First-principles data

Crystal & Symmetry & Theory & Density [g/cm^3] & observed \\
\hline
MnBr2 & Ibam & r2SCAN+U+rVV10 & 3.85 & MnBr2 (P-3m1): density 4.385 g/cm³ (298 K, specific gravity 25/4 C) \\